Simulation summary

Calculations on WSrN3 [C2/m] (for T = 300 K) with r²SCAN yield a κ-weighted median phonon group velocity for transport along the most conductive direction of 2.2 km/s and a median τ of heat-carrying phonons along the κ_max direction of 12 ps.
Calculations on HfSnSe4 [C2/m] (at 300 K) with r2SCAN+rVV10 yield a κ-weighted median phonon group velocity for transport along the most conductive direction of 1.9 km/s and a median τ of heat-carrying phonons along the κ_max direction of 14 ps.
Calculations on Mn2O3F [Amm2] (at 300 K) with r2SCAN+U yield a median speed of heat-carrying phonons along the lowest-κ direction of 2.1 km/s and a median relaxation time of heat-carrying phonons along the lowest-κ direction of 11 ps.
With r2SCAN+U+rVV10, we obtain for iron tribromide (FeBr3) [R-3] (for T = 300 K) a κ-weighted median phonon group velocity for transport along the most conductive direction of 1.4 km/s and a median τ of heat-carrying phonons along the κ_max direction of 9.9 ps.